Within PBE+D3(BJ), Zr2S3Te [P3m1] is found to have an electronic density of states near the Fermi level (within about 0.2 eV) of 0.496 states/eV per atom.